Within DFT (r2SCAN), Ag2Ga2S3Te (C2) (biaxial ε∥ = +1.5%, (001) plane) is found to have a strain energy per atom of 2.241 meV/atom and an average in-plane stress (tensile positive) of 1.022 GPa.